Computed values

According to DFT-r2SCAN, a neutral O interstitial in Hf3Zr3CN5 in Pmm2 (24-atom cell) has a density of states within about 0.4 eV of the Fermi level of 0.234 states/eV per atom.
At the DFT-PBEsol level, Ba$_2$CuPoO$_6$ in Fm$\bar{3}$m shows a density of states within about 0.4 eV of the Fermi level of 0.280 states/eV per atom.
According to vdW-DF-cx, a neutral S interstitial in CoAsS in Pmn21 (24-atom cell) has a density of states within about 0.4 eV of the Fermi level of 0.356 states/eV per atom, a spin polarisation near the Fermi level of -4.10 %, a net spin moment of the cell of 0.632 μB and a largest spin moment on one atom of 0.420 μB.
According to DFT-HSE06, neutral H in an interstitial position in Ca$_2$Pt$_7$CuP$_3$ in I$\bar{4}$m2 (26-site supercell) has a density of states within about 0.4 eV of the Fermi level of 0.293 states/eV per atom.
At the DFT-PBEsol level, Au$_5$Ag in P$\bar{6}$m2 shows a density of states within about 0.4 eV of the Fermi level of 0.290 states/eV per atom.
According to DFT-r2SCAN, Bi at the Pt position in PtSbTe in P2$_1$3 (1/8 substitution) has a density of states within about 0.4 eV of the Fermi level of 0.422 states/eV per atom.
At the DFT-PBEsol level, Sc$_3$URe$_8$ in P3m1 shows a density of states within about 0.4 eV of the Fermi level of 1.118 states/eV per atom, a spin polarisation near the Fermi level of 11.29 % and a largest spin moment on one atom of 0.892 μB.
According to DFT-r2SCAN, neutral antisite Au on the In sublattice in PdAu$_3$Cu$_2$In$_3$ in P$\bar{6}$2m (27-site supercell) has a density of states within about 0.4 eV of the Fermi level of 0.322 states/eV per atom.
According to TASK, Zn substituting for Fe in FeCo2Ga in Fm-3m (1 in 8) has a density of states within about 0.4 eV of the Fermi level of 0.564 states/eV per atom, a spin polarisation near the Fermi level of -37.68 %, a net spin moment of the cell of 39.29 μB and a largest spin moment on one atom of 3.057 μB.
According to DFT-HSE06, ScCu$_6$O$_8$ in Fm$\bar{3}$m has a density of states within about 0.4 eV of the Fermi level of 0.317 states/eV per atom.
According to N12, CaIn$_2$SnBi$_2$ in Pmc2$_1$ has a density of states within about 0.4 eV of the Fermi level of 0.442 states/eV per atom.
According to rev-vdW-DF2, Ti3Bi in C2 has a density of states within about 0.4 eV of the Fermi level of 1.127 states/eV per atom.
According to DFT-r2SCAN, the neutral N vacancy (next to 1 B) in Al$_3$BN$_2$P$_2$ in P3m1 (32-site supercell) has a density of states within about 0.4 eV of the Fermi level of 0.132 states/eV per atom.
At the r2SCAN+D3(BJ)-ATM level, BaMgAl2Si in Imm2 shows a density of states within about 0.4 eV of the Fermi level of 0.287 states/eV per atom.
At the DFT-PBEsol level, Hf$_4$RuRh in P4/mmm shows a density of states within about 0.4 eV of the Fermi level of 0.884 states/eV per atom.
At the DFT-PBEsol level, Sc$_2$FeSi$_2$ in C2/m shows a density of states within about 0.4 eV of the Fermi level of 0.676 states/eV per atom.
At the DFT-r2SCAN level, In$_2$Al$_2$N$_3$Sb in Pm shows a density of states within about 0.4 eV of the Fermi level of 0.124 states/eV per atom.
At the AM05 level, Cd at the In position (site 2 of 2) in SrLa$_5$In$_4$ in P4/mmm (1/16 substitution) shows a density of states within about 0.4 eV of the Fermi level of 1.072 states/eV per atom.
At the DFT-r2SCAN level, neutral He in an interstitial position in YGa$_3$ in C2/m (36-site supercell) shows a density of states within about 0.4 eV of the Fermi level of 0.294 states/eV per atom.
According to DFT-r2SCAN, S at the O position (next to 2 Ta) in NaBa$_3$Ta$_2$O$_9$ in P$\bar{3}$m1 (1/18 substitution) (remark: doubtful) has a density of states within about 0.4 eV of the Fermi level of 0.538 states/eV per atom.
According to DFT-HSE06, neutral antisite Mo on the Ta sublattice (site 1 of 2) in Ta$_3$Mo$_5$ in Cmmm (32-site supercell) has a density of states within about 0.4 eV of the Fermi level of 0.447 states/eV per atom.
According to r2SCAN+SOC, La2ZnGa2 in C2/m has a density of states within about 0.4 eV of the Fermi level of 0.598 states/eV per atom.
According to HSE12, a neutral Mg vacancy (14-fold site) in Sr4Mg3Al in P4/mmm (32-atom cell) has a density of states within about 0.4 eV of the Fermi level of 0.623 states/eV per atom.
According to r2SCAN+D3(BJ)-ATM, Ta$_{12}$S$_{23}$Br in P31m has a density of states within about 0.4 eV of the Fermi level of 0.536 states/eV per atom.